| formula | space group | case | theory | remark | result |
|---|---|---|---|---|---|
| PbCdSe2 | R-3m | - | PET-OMAD-S (machine-learned potential) | - | GH 24.06 GPa; Hill-averaged Young's modulus 63.29 GPa; elastic constant C11 85.15 GPa; elastic constant C12 41.02 GPa; elastic constant C13 43.28 GPa; elastic constant C33 88.77 GPa |
| In3Sn | Fm-3m, No. 225 | - | LDA | doubtful: it includes the strain energy of another functional's geometry | mixing energy relative to In and Sn in the Im-3m structure -16.96 meV per atom |
| MoNbS4 | Cm, No. 8 | two-dimensional structure, 2 monolayers | PBE+D3(BJ) | - | ⟨dNN⟩ 2.424 Å; distance between the outermost atomic planes 9.082 Å; mean spacing of neighbouring layers 5.904 Å |
| BiMoN3 | - | substitutional carbon on the nitrogen site (1-fold site) in a sheet, doped with 16.7% carbon | PBE | - | distance between the outermost atomic planes 3.556 Å; average distance from the dopant site to its nearest neighbor 1.764 Å; change in the in-plane area per atom -0.073 % |
| ordered Hf0.75Zr0.25N(11-20) | R-3m, No. 166 | slab thickness = 8.0 Å | PBEsol | - | ⟨dNN⟩ 2.159 Å; film thickness (nucleus to nucleus) 6.324 Å; separation of the closest pair of atoms 2.112 Å |
| MoNiRu(100) | C2/m, No. 12 | slab thickness = 9.3 Å | r2SCAN | - | average DOS within approximately ±0.2 eV of the Fermi level 0.930 states/eV per atom |
| CdHgMgTe4Zn | I-4, No. 82 | neutral cadmium vacancy, 32-atom supercell, referenced to the pure elements | LDA | doubtful | ΔEf 2.3 eV |
| GeSi3TaTi(100) | C2, No. 5 | slab thickness = 8.5 Å | RPBE | doubtful: it includes the strain energy of another functional's geometry | specific surface energy 1.7 J/m² |
| BaO6SrZr2 | P4/mmm, No. 123 | - | SevenNet-0 (machine-learned potential) | - | E_form -3.2 eV per atom |
| CdZnTe2 | R3m | (11-20) surface, 8.9 Å film | HSE06@PBE | - | ionization energy 5.7 eV |
| Cl4MnNa2 | Pbam, No. 55 | - | BLYP | - | computed VBM–CBM gap 1.8 eV |
| AsHg2I | R3m, No. 160 | two-dimensional structure, 1 layer thick | LDA | - | computed VBM–CBM gap 0.0 eV |